DFT results

Crystal & Symmetry & Case & Functional & Remark & Result \\
\hline
BeCdSi2P4 & I-4 & (001) surface, ending in half a plane of CdSi over 2 P, from the bulk band edges & r²SCAN & - & E$_{vac}$ − E$_{VBM}$ 4.8 eV \\
FMgSbSr & P4/nmm, tetragonal & (100) surface, top layer FMgSbSr, then FMgSbSr & r²SCAN & - & specific surface energy 0.7 J m⁻² \\
GaAl3N4 & P-43m & Al vacancy & r2SCAN with HSE06 band edges & - & (3-/2-) defect level above the top of the valence band 3.51 eV; (3-/2-) defect level below the bottom of the conduction band 1.12 eV \\
rutile O$_2$Ti & - & In at the Ti position, in the growth limit that most favours this defect & r2SCAN with HSE06 band edges & further charges may be stable & formation energy (charge +1, Fermi level at VBM) 2.72 eV; formation energy (charge 0, Fermi level at VBM) 2.42 eV; formation energy (charge -1, Fermi level at VBM) 2.48 eV \\
F$_6$GeMg & R$\bar{3}$, rhombohedral & (0001) surface, top layer half a layer of Mg, then 3 F & r²SCAN & - & specific surface energy 0.8 J m⁻² \\
baddeleyite-type HfO$_2$ & - & La–Si defect pair (La$_{Hf}$–Si$_{Hf}$) & PBE0 & some electrons of La_Hf–Si_Hf(-3) may be the host's own & (3-/-) defect level above the top of the valence band 5.64 eV \\
L12 Ni3Pd & Pm-3m & (110) surface, ending in NiPd over 2 Ni and, on the other side, ending in 2 Ni over NiPd & r²SCAN & - & surface energy γ̄ (mean of top and bottom surfaces) 2.14 J m⁻²; average isotropic surface stress (positive = tensile) 1.5 N/m \\
GaN$_2$Ti$_3$ & P6$_3$/mmc, hexagonal & - & r²SCAN & - & NN Ti–N separation 2.06 Å; NN Ga–Ti separation 2.77 Å \\
Ru$_2$Y$_5$ & C2/c, monoclinic & dilute Se solute & r²SCAN & it replaces Ru & enthalpy of solution at saturation 0.50 eV; volume change of the host lattice 7.9 Å³ per solute atom \\
NiO$_6$RuSr & C2, monoclinic & (11$\bar{1}$) surface, top layer 0.5 O (out of 2 O), then 2 O and Ni, from the bulk band edges & r2SCAN+U & - & E$_{vac}$ − E$_{VBM}$ 5.8 eV \\
Mg2HfO4 & C2/m & Dy on Mg's site & r2SCAN with HSE06 band edges & further charges may be stable & E$_{ZPL}$ (hole capture, initial charge 0) 4.64 eV; Franck-Condon shift d$_{FC}$ for capture of a hole by a center of charge 0 1.37 eV; ⟨ħω⟩ (h⁺ capture, initial q = 0) 56 meV; lower limit of the Huang-Rhys parameter for hole capture at q = 0 24.7; classical barrier height E$_b$ for nonradiative h⁺ capture at q = 0 1.94 eV; E$_{em}$ (radiative h⁺ capture, initial charge 0) 3.27 eV \\
C$_6$H$_2$PO$_2$F$_5$ & P2$_1$, monoclinic & F vacancy defect, 2a site at (0.21, 0.46, 0.24) & r2SCAN+rVV10 with HSE06 band edges & - & number of unpaired spins in charge state 0 1; number of unpaired spins in charge state -1 0.00 \\
orthorhombic Ca$_2$Si & - & (101) surface, top layer CaSi, then Ca, from the bulk band edges & HSE & - & CBM depth below vacuum 2.5 eV \\
Hg0.891Mg0.109S & F-43m & random alloy & r2SCAN+rVV10 & - & mixing energy per atom (ΔE$_{mix}$) 3.5 meV atom⁻¹; Ω (regular solution model) 0.072 eV per shared site; density 7.02 g/cm3; excess volume relative to Vegard's law -0.1 % \\
ordered MoSe$_{0.5}$S$_{1.5}$ & P3m1, trigonal & N at the S position, growth environment in which the defect forms most readily, lattice site 1b (1/3, 2/3, 0.88) & r2SCAN+rVV10 with HSE06 band edges & - & midgap formation energy 1.24 eV \\
Ag$_4$In$_4$Sr$_3$ & Immm, orthorhombic & (001) surface, top layer Ag, then 2 In & r²SCAN & - & isotropic surface stress f (tensile positive) 0.0 N/m \\
BaGaNdO$_4$ & P2$_1$2$_1$2$_1$, orthorhombic & Mg at the Nd position & r2SCAN with HSE06 band edges & further charges may be stable & number of unpaired electrons outside 4f shells in charge state +2 1; number of unpaired electrons outside 4f shells in charge state 0 1; number of unpaired electrons outside 4f shells in charge state -1 0.00 \\
chalcopyrite GeP$_2$Zn & I$\bar{4}$2d, tetragonal & P vacancy defect, in the growth limit that most favours this defect & r2SCAN with HSE06 band edges & further charges may be stable & formation energy (charge 0, Fermi level at VBM) 1.81 eV; formation energy (charge -1, Fermi level at VBM) 2.71 eV \\
zinc-blende CdSe & F$\bar{4}$3m, cubic & H in an interstitial position, in the growth limit that most favours this defect & r2SCAN+rVV10 with HSE06 band edges & - & midgap formation energy 1.45 eV \\
Al$_4$CO$_4$ & Cmc2$_1$, orthorhombic & C vacancy defect & DD-RSH-CAM & further charges may be stable & (2-/-) defect level above the top of the valence band 6.27 eV; (2-/-) defect level below the bottom of the conduction band 0.45 eV \\
I$_2$O$_6$S & C2/c, monoclinic & (001) surface, top layer O, then 2 O & r2SCAN+rVV10 & - & specific surface energy 0.2 J m⁻² \\
Mg$_6$O$_8$Sn & Fm$\bar{3}$m, cubic & O vacancy defect, Wyckoff position 24e at (0.24, 0, 0) & HSE & further charges may be stable; The perfect crystal gains by a distortion that a defect or a carrier set off in another calculation, so it is probably unstable at 0 K, and these numbers are for the undistorted form & (+/2+) defect level above the top of the valence band 2.24 eV; (+/2+) defect level below the bottom of the conduction band 3.34 eV; (0/+) defect level above the top of the valence band 2.79 eV; donor ionization energy (0/+) 2.78 eV \\
Sc3GaTe6 & Cmc21 & Te on Ga's site, in the growth that favours it most & r2SCAN+rVV10 with HSE06 band edges & further charges may be stable & midgap formation energy 0.68 eV \\
CoNi$_7$ & P$\bar{6}$m2, hexagonal & (10$\bar{1}$1) surface, top layer CoNi, then 2 Ni and, on the other side, top layer 2 Ni, then 2 Ni and 2 Ni & r²SCAN & - & surface energy γ̄ (mean of top and bottom surfaces) 2.46 J m⁻²; average isotropic surface stress (positive = tensile) 2.0 N/m \\
SSeW & P$\bar{6}$m2, hexagonal & antisite Se on the W sublattice, 1d (1/3, 2/3, z) with z = 0.5 & HSE & - & (0/+) defect level above the top of the valence band 0.22 eV; donor ionization energy (0/+) 0.95 eV; acceptor ionization energy (-/0) 1.08 eV; (-/0) defect level below the bottom of the conduction band 0.09 eV \\
BaYCuSe3 & Cmcm & (130) surface, ending in Cu over Ba & r2SCAN+rVV10 & - & perpendicular relaxation of the outermost copper atoms away from the slab's central plane -0.54 Å \\
Cu$_2$Na$_2$S$_4$Zr & C2/m, monoclinic & (20$\bar{1}$) surface, top layer Cu, then Na & r²SCAN & - & perpendicular relaxation of the outermost copper atoms away from the slab's central plane -0.39 Å \\
AgMoO$_6$P & P2$_1$/c, monoclinic & Nb at the Mo position, Wyckoff position 4e at (0.38, 0.6, 0.13) & r2SCAN with HSE06 band edges & further charges may be stable & acceptor ionization energy (-/0) 1.21 eV; (-/0) defect level below the bottom of the conduction band 2.15 eV \\
ordered Mg$_{0.25}$Zn$_{0.75}$S & I$\bar{4}$2m, tetragonal & Mg vacancy defect & r2SCAN with HSE06 band edges & further charges may be stable & PL FWHM (300 K, electron capture, initial charge -1) 0.38 eV \\
Cd2TeSe & P-4m2 & Se vacancy & DD-RSH-CAM & further charges may be stable & (0/2+) defect level above the top of the valence band 1.25 eV; (0/2+) defect level below the bottom of the conduction band 0.52 eV \\
CrN2 & P63/mmc & (0001) surface, ending in N over Cr & r²SCAN & - & isotropic surface stress f (tensile positive) -2.0 N/m \\
Ca$_2$MgPd$_2$ & Immm, orthorhombic & neutral Pd vacancy defect, in the palladium-rich limit & r²SCAN & - & formation energy before geometry optimization 2.00 eV; net moment change 0.0 Bohr magnetons \\